DFT results

Crystal & Space group & System & Method & Remark & Result \\
\hline
LuFeGe2 & Cmcm & -3% biaxial strain in the (001) plane & MACE-MPA-0 (machine-learned potential) & - & elastic strain energy 4.175 meV/atom; average in-plane normal stress (+ tensile, − compressive) -0.825 GPa \\
monoclinic Sn4Ge2Se3Te3 & P2/m, #10 & -1% biaxial strain parallel to (001) & PET-MAD-S 1.6 (machine-learned potential) & - & elastic strain energy 1.134 meV/atom; average in-plane normal stress (+ tensile, − compressive) -0.656 GPa \\
monoclinic CrNa3H6 & C2/m, #12 & -0.5% biaxial strain parallel to (001) & SevenNet-l3i5 (machine-learned potential) & - & elastic strain energy 0.089 meV/atom; average in-plane normal stress (+ tensile, − compressive) -0.250 GPa \\
Tl2NbO3F & I4mm & -1.5% uniaxial strain along [100] & DFT (r2SCAN) & - & elastic strain energy 1.884 meV/atom; stress along the uniaxial loading direction (positive for tension) -2.232 GPa \\
ZrPtAl & P-62m & -2% uniaxial strain along [1-100] & DFT-PBEsol & - & elastic strain energy 2.469 meV/atom; stress along the uniaxial loading direction (positive for tension) -1.754 GPa \\
orthorhombic Ni2PtCoSi5 & Imm2, #44 & (001) biaxial strain, ε∥ = +4.5%, ε⊥ = 0 & PET-OMat-S (machine-learned potential) & - & elastic strain energy 51.63 meV/atom; average in-plane normal stress (+ tensile, − compressive) 12.07 GPa \\
monoclinic NiCu5Co4 & P2/m, #10 & +1.6% axial strain along [100] at fixed cross-section & EAM (force field) & - & elastic strain energy 2.109 meV/atom; stress along the uniaxial loading direction (positive for tension) 3.437 GPa \\
Mg2SiS4 & P-3m1 & -2% uniaxial strain along [11-20] & PET-OMat-S+D3(BJ) (machine-learned potential) & - & elastic strain energy 1.703 meV/atom; stress along the uniaxial loading direction (positive for tension) -1.425 GPa \\
C4H8N2O2Se & P-1 & -1.5% uniaxial strain along [010] & HSE06+D3 & doubtful: the differences between the cells may be largely numerical noise or rounding & elastic strain energy 0.089 meV/atom \\
rhombohedral Al4RuRh2 & R3m, #160 & +2% biaxial strain parallel to (0001) & DFT-PBEsol & - & elastic strain energy 10.67 meV/atom; average in-plane normal stress (+ tensile, − compressive) 5.728 GPa \\
CoPtCu5 & Cm & -1% biaxial strain in the (001) plane & EAM (force field) & - & elastic strain energy 2.021 meV/atom; average in-plane normal stress (+ tensile, − compressive) -2.797 GPa \\
monoclinic Mo4W2Nb & C2/m, #12 & +1.6% axial strain along [001] at fixed cross-section & DFT (r2SCAN) & doubtful & elastic strain energy 4.866 meV/atom \\